Simulation summary

Compound & Symmetry & Case & Method & Remark & Result \\
\hline
MgHg5Te6 & P3m1 & +1% uniaxial strain along [11-20] & PBEsol+D3(BJ) & - & E$_{strained}$ − E$_{unstrained}$ 0.471 meV atom⁻¹; uniaxial stress (tension positive) 0.423 GPa \\
Ag$_2$In$_2$GaSn$_3$ & C222 & +2% biaxial strain in the (100) plane & DFT (PBEsol) & doubtful: the k-mesh, or the interpolation on it, may be too coarse & E$_{strained}$ − E$_{unstrained}$ 1.529 meV atom⁻¹; mean in-plane stress (negative in compression) 0.544 GPa \\
LuB$_2$C$_2$ & P4/mbm & +3% shear strain between [110] and [001] & PET-MAD-S 1.6 (machine-learned potential) & - & E$_{strained}$ − E$_{unstrained}$ 1.814 meV atom⁻¹; τ$_{shear}$ 1.988 GPa \\
β-MgMoO$_4$ & - & -1.5% biaxial strain in the (001) plane & DFT (PBEsol) & - & E$_{strained}$ − E$_{unstrained}$ 3.632 meV atom⁻¹; mean in-plane stress (negative in compression) -2.618 GPa \\
21H-SiC & P3m1 & -3% biaxial strain in the (0001) plane & DFT (PBEsol) & - & E$_{strained}$ − E$_{unstrained}$ 36.97 meV atom⁻¹; mean in-plane stress (negative in compression) -20.19 GPa \\
Ni$_4$V$_2$Ge$_5$ & Ibam & +2% uniaxial strain along [100] & PET-MAD-S 1.6 (machine-learned potential) & - & E$_{strained}$ − E$_{unstrained}$ 2.650 meV atom⁻¹; uniaxial stress (tension positive) 3.077 GPa \\
Sn2PtS3Se3 & P3m1 & -1.6% biaxial strain in the (0001) plane & rev-vdW-DF2 & - & E$_{strained}$ − E$_{unstrained}$ 5.275 meV atom⁻¹; mean in-plane stress (negative in compression) -2.329 GPa \\
TiMo2Al2 & P4/mbm & -2.4% biaxial strain in the (110) plane & PET-OMat-S (machine-learned potential) & - & E$_{strained}$ − E$_{unstrained}$ 20.00 meV atom⁻¹; mean in-plane stress (negative in compression) -8.845 GPa \\
PdHF$_6$ & C2/m & +1.5% biaxial strain in the (001) plane, other dimensions held & optB88-vdW & - & E$_{strained}$ − E$_{unstrained}$ 0.947 meV atom⁻¹; mean in-plane stress (negative in compression) 0.737 GPa \\
ZrTiO$_4$ & P$\bar{4}$2$_1$m & +1% uniaxial strain along [001] & rigid-ion Morse (force field) & - & E$_{strained}$ − E$_{unstrained}$ 1.471 meV atom⁻¹; uniaxial stress (tension positive) 4.038 GPa \\
PdNi2 & P-3m1 & +0.75% biaxial strain in the (0001) plane & PET-OMat-S (machine-learned potential) & - & E$_{strained}$ − E$_{unstrained}$ 1.534 meV atom⁻¹; mean in-plane stress (negative in compression) 2.575 GPa \\
Hf$_4$SnS$_4$Se$_6$ & P3m1 & +3% uniaxial strain along [1-100] & rev-vdW-DF2 & - & E$_{strained}$ − E$_{unstrained}$ 7.488 meV atom⁻¹; uniaxial stress (tension positive) 3.357 GPa \\